Simulation summary

crystal, space group, case, functional, remark, result
La4FeIr5, "Pmna, no. 53", -, DFT-r2SCAN, -, shear modulus of elasticity 21 GPa; modulus of elasticity in tension 59 GPa
Ni11Fe2O14, "P-1, no. 2", -, DFT-HSE06, -, formation enthalpy -1.51 eV/atom
LiHgZn7GaSe2S8, P21, -, r²SCAN+rVV10, -, net spin moment 0.00 μB/atom
La4Ni3Au, "Pmm2, no. 25", -, DFT-r2SCAN, -, V/N 24.0 Å3/atom
Y3Au7Sn3, "P6_3/m, no. 176", -, DFT-r2SCAN, -, formation enthalpy -0.70 eV/atom
stannic sulfate, "P2_1/c, no. 14", -, DFT-r2SCAN, -, net spin moment 0.00 μB/atom
CaNi4B, "P6/mmm, no. 191", "(11-22) facet, NM calculation", DFT-r2SCAN, -, γ_surf 1.86 J m-2
Bi2MgO4, P42/mbc, -, DFT-r2SCAN, -, calculated density 7.43 g/cm³; formation energy ΔEcp relative to the most competing phases 10 meV/atom; energy of cohesion 4.28 eV/atom
K2In(HF2)Se2, "C222_1, no. 20", -, r²SCAN+rVV10, -, calculated density 3.90 g/cm³; energy of cohesion 3.52 eV/atom
Sr6P3N, "R-3, no. 148", (0001) facet, r²SCAN+rVV10, -, γ_surf 0.72 J m-2
GaMo3Te3, P63/m, -, DFT-r2SCAN, -, V/N 24.9 Å3/atom
Sc3CO2, "Immm, no. 71", -, DFT-r2SCAN, -, formation enthalpy -2.56 eV/atom
La7Sc8ThO24, "P-1, no. 2", (01-2) facet, DFT-r2SCAN, -, WF 2.29 eV
Mn8Fe3H22, "P-43m, no. 215", -, DFT-r2SCAN, -, maximum local moment m_max 4.00 μ_B; μ_0M_s 0.00 T; energy change from FM to the most stable non-FM ordering -245 meV per magnetic atom
CuNbW2Se6, P63/mcm, -, DFT-HSE06, -, theoretical direct band gap 1.12 eV
PbGe5O12, "P-31m, no. 162", -, DFT-r2SCAN, -, formation enthalpy -1.62 eV/atom
Ru3O3F8, C2/c, -, DFT-r2SCAN, -, theoretical direct band gap 0.73 eV
NiV2O6, P-1, -, DFT-r2SCAN, -, bulk modulus 113 GPa
Fe6CoAl, "P4/mmm, no. 123", -, DFT-r2SCAN, -, V/N 11.8 Å3/atom
TiV2Tc2, "I4/mmm, no. 139", (110) facet, DFT-r2SCAN, -, γ_surf 2.88 J m-2
Ti2Cd2N, "P-3m1, no. 164", -, DFT-r2SCAN, -, net spin moment 0.00 μB/atom
Ba2AgO3, "Immm, no. 71", "V_O^{0} defect, O-rich limit", r²SCAN+rVV10, -, defect formation energy 1.90 eV
Cs3NaCu2Te2S, Cmcm, -, r²SCANh, -, formation enthalpy -0.88 eV/atom
Zn(NH2)F, "I2_12_12_1, no. 24", -, r²SCAN+rVV10, -, V/N 9.9 Å3/atom
B2AsP, "P-4m2, no. 115", -, r²SCAN+rVV10, -, calculated density 4.21 g/cm³; formation energy ΔEcp relative to the most competing phases 21 meV/atom; energy of cohesion 5.09 eV/atom
indium thiobromide, "R3m, no. 160", (11-20) facet, r²SCAN+rVV10, -, γ_surf 0.50 J m-2
Be2SbI, "Pna2_1, no. 33", -, DFT-r2SCAN, -, formation enthalpy -0.03 eV/atom
ordered NaTa0.5Nb0.5Te2, "Pmmn, no. 59", (120) facet, r²SCAN+rVV10, perhaps lowered by a distortion, γ_surf 0.69 J m-2
CsKPd, Pnma, (101) surface, DFT-r2SCAN, -, γ_surf 0.21 J m-2
BiCuCl4, "I4_1/a, no. 88", -, DFT-r2SCAN, -, calculated density 4.93 g/cm³; formation energy ΔEcp relative to the most competing phases 18 meV/atom; energy of cohesion 2.82 eV/atom
Bi2SbO6, "C2/c, no. 15", -, DFT-HSE06, -, net spin moment 0.00 μB/atom
La2RuVO6, "P2_1/c, no. 14", (010) facet, DFT-r2SCAN, -, γ_surf 1.28 J m-2